amorphous InGaO_x (In/Ga = 1/1), In atom (bonded to 5 O; to 4 O without the defect; 3.41 Å from the defect) at an O vacancy (charge +2; the missing O was bonded to 1 In and 2 Ga; nearest metals In at 2.2 Å, Ga at 2.4 Å, Ga at 2.8 Å, In at 2.9 Å and In at 3.4 Å) | DFT-r2SCAN (remark: not checked against measurements; a learned potential made the glass; includes a lasting rearrangement of the glass; without the cell's charged background, about 0.2 eV higher per unit of positive charge; with the core hole its sign may differ) | initial-state In 1s binding energy relative to the average for indium in the defect-free film: 0.22 eV | initial-state ΔBE(In 1s) vs. the same atom without the defect: 0.15 eV
amorphous In-Ga-Zn oxide (In:Ga:Zn = 1:3:2), In atom (with a share of the trapped electrons; neighbours O at 2.06, 2.24 and 2.30 Å; nearest metal In at 2.91 Å; 1.34 Å from the defect) at an O vacancy (charge 0; the missing O was bonded to 2 In and 1 Ga; nearest metals In at 1.3 Å, In at 1.8 Å, Ga at 2.9 Å, Zn at 3.3 Å and Zn at 3.5 Å) | DFT-r2SCAN (remark: not checked against measurements; a learned potential made the glass; with the core hole its sign may differ) | initial-state In 1s binding energy relative to the average for indium in the defect-free film: 0.36 eV | initial-state ΔBE(In 1s) vs. the same atom without the defect: 0.45 eV
a-InGaZnO (In:Ga:Zn = 2:1:3), In atom (neighbours O at 2.09, 2.10, 2.12, 2.20 and 2.25 Å; nearest metal Zn at 3.11 Å), defect-free, melt-quenched sample 6 | DFT-r2SCAN (remark: not checked against measurements; a learned potential made the glass) | initial-state In 1s binding energy relative to the average for indium in the defect-free film: 0.22 eV
a-InGaZnO (In:Ga:Zn = 3:2:1), In atom (bonded to 5 O; 3.48 Å from the defect) at an O vacancy holding one H (charge -1; as H on metal; the missing O was bonded to 2 In, 1 Ga and 1 Zn; nearest metals Ga at 2.1 Å, In at 2.1 Å, Zn at 2.5 Å, In at 2.5 Å and In at 3.6 Å) | DFT-r2SCAN (remark: not checked against measurements; a learned potential made the glass; metals trap two of the electrons, and in HSE06 such forms are almost never as stable as charge +1; includes a lasting rearrangement of the glass; without the cell's charged background, about 0.2 eV higher per unit of positive charge; with the core hole its sign may differ) | initial-state In 1s binding energy relative to the average for indium in the defect-free film: -0.01 eV | initial-state ΔBE(In 1s) vs. the same atom without the defect: -0.12 eV